Calculations on RbNa (Pm-3m) with rSCAN (remark: doubtful: it includes the strain energy of another functional's geometry) yield an energy of mixing from Rb and Na in the Im-3m structure of 31.73 meV/atom.